formula, space group, theory, result
tetragonal SnRuY, P4/nmm, r2SCAN, density of states at the Fermi energy including spin-orbit interaction 0.65 per eV per atom
monoclinic AmNa2S3, C2/m, r2SCAN, density of states at the Fermi energy including spin-orbit interaction 0.30 per eV per atom
hexagonal SnAl5Ba5, P-6m2, r2SCAN, density of states at the Fermi energy including spin-orbit interaction 0.33 per eV per atom
monoclinic PtNi2Ag3O6, C2/m, r²SCAN+U, density of states at the Fermi energy including spin-orbit interaction 0.44 per eV per atom
tetragonal Au2Pd5Fe, I4/mmm, r2SCAN, density of states at the Fermi energy including spin-orbit interaction 0.70 per eV per atom
orthorhombic Pt3Ni3Mo2, Immm, r2SCAN, density of states at the Fermi energy including spin-orbit interaction 0.80 per eV per atom
tetragonal Zn5Au2Ir, I4/mmm, r2SCAN, density of states at the Fermi energy including spin-orbit interaction 0.24 per eV per atom
hexagonal Sn2Pt4YLa, P-6m2, r2SCAN, density of states at the Fermi energy including spin-orbit interaction 0.49 per eV per atom
orthorhombic Zn9Au2Sc3, Immm, r2SCAN, density of states at the Fermi energy including spin-orbit interaction 0.49 per eV per atom
trigonal AgPt2, P-3m1, r2SCAN, density of states at the Fermi energy including spin-orbit interaction 0.84 per eV per atom
Hf2Fe3Ru, P63/mmc, r2SCAN, density of states at the Fermi energy including spin-orbit interaction 0.54 per eV per atom; spin-orbit-corrected cohesive energy E_coh 5.64 eV/atom
monoclinic InAu5Ag, C2/c, r2SCAN, density of states at the Fermi energy including spin-orbit interaction 0.32 per eV per atom